First-principles data

We ran HSEsol on Ta3Ru3Ga2 (R3m) and found that its calculated electronic band gap is 0.00 eV. When CaO₆SeTi (No. 163) is calculated with Hartree-Fock, the calculated electronic band gap is 13.02 eV. When Pt₆SiSr₂ (No. 12) (uniaxially strained by +3% along [100]) is calculated with HSE06, the calculated electronic band gap is 0.00 eV. We ran HSEsol on AlCr₂O₆Sc (No. 146) and found that its calculated electronic band gap is 4.37 eV. We ran HSE06 on Al₃LaMg₄ (No. 123) (-3% biaxial strain parallel to (100), zero out-of-plane strain) and found that its calculated electronic band gap is 0.00 eV. When Mg3Cd3S4Se2 (P3m1) (+1.5% biaxial strain in the (0001) plane) is calculated with HSE06, the calculated electronic band gap is 2.40 eV. When B2 BrCs (-2.4% isotropic strain within the (110) plane) is calculated with PBEsol, the calculated electronic band gap is 4.49 eV. When unstrained BrCs (CsCl type, Pm-3m) is measured, the band gap is 7.3 eV (mostly low-temperature values). We ran LDA on CsSe₂V (No. 15) (AFM, alternating (110) planes) and found that its calculated electronic band gap is 0.00 eV.